{"formula": "GaAs", "sg": "F-43m", "case": "tellurium on the arsenic sublattice at the As core of a vacancy-type Frank partial, Burgers vector 1/3⟨111⟩, line along ⟨110⟩, fault plane (111), lowest core structure found, one defect per 16.0 Å of line", "xc": "HSE06 on r2SCAN geometries", "remark": "not checked against measurements", "lowest-formation-energy charge state in the dislocation core, E_F at midgap [e]": 1, "ground-state charge of the defect in bulk material away from the dislocation, E_F at the middle of the band gap [e]": 1}